{"compound": "subsurface O_i below the stepped Ir(211) surface", "system": "most favorable subsurface site in the 2.15–4.3 Å depth range for the most weakly adsorbed atom at a coverage of 15.1 O atoms per nm² (11 per supercell), the rest left on the surface", "method": "BEEF-vdW on rescaled rev-vdW-DF2 geometries", "remark": "the same calculation in rev-vdW-DF2 missed its lab check on pure metals", "energy relative to the adsorbed state O* [eV]": 2.03}
{"compound": "subsurface interstitial O under the Al-terminated NiAl(100) surface", "system": "the most weakly bound atom of an adsorbed layer of 10.6 O atoms/nm² (7 per cell), with the others left on the surface, most stable site up to 2.15 Å deep", "method": "rev-vdW-DF2", "remark": "this method missed its lab check on pure metals; the layer reconstructs the surface, and other reconstructions may be lower; a whole plane shifted sideways, so it may depend on the slab's size; metastable, as a structure with a displaced host atom lies lower; reference state: metastable, as a structure with a displaced host atom lies lower", "energy relative to the adsorbed state O* [eV]": 1.39}